Computed values

pair of bare Ru(0001) and, as its reference, amorphous TiO2 with 4.1 OH/nm², initial uptake of (2,4-dimethylpentadienyl)(ethylcyclopentadienyl)ruthenium with no inhibitor, partial pressure of the precursor: 10 Pa / transition-state theory on r²SCAN+rVV10 (no better than guessing on published processes) (remark: this method missed its lab check on sticking probabilities; first steps on ideal surfaces, not a film's selectivity; one patch of a glass that a learned potential made; the limits are for a further step that takes 1 s or no time; this approach missed its lab check on selectivity; uptake on Ru(0001) may be too high; uptake on TiO2 is rough) / upper limit of log10 of the uptake rate on Ru(0001) over that on TiO2 at 150 °C 1.8